Calculated properties

Crystal; System; Theory; Remark; Result
monoclinic (P21/c) HfO2 with Sn on 6.25% of the cation sites and uncompensated vacancies on 3.12% of the O sites; stress-free, one quasi-random Hf30Sn2O62 cell; r²SCAN; not checked against measurements; relative energy (polar Pca2_1 phase = 0) -40.7 meV per formula unit
amorphous In-Ga-Zn oxide (In:Ga:Zn = 2:1:1); O atom (bonded to 2 In and 1 Ga at 1.83 to 2.15 Å), defect-free, quenched sample 7; r²SCAN; "such values missed their lab check; a learned potential made the glass"; "electric quadrupole coupling constant C_Q of the O-17 nucleus 4.59 MHz; η (EFG) 0.80"